Calculated properties

Task: estimate the DFT-PBEsol result for strontium digallide [P6/mmm] (-0.8% uniaxial strain along [1-100]).
Answer: average DOS within approximately ±0.2 eV of the Fermi level 0.439 states/eV per atom, avg. Fermi velocity vF 5.622 10⁵ m/s, strain energy Es 0.565 meV atom⁻¹ and uniaxial normal stress (compression negative) -0.926 GPa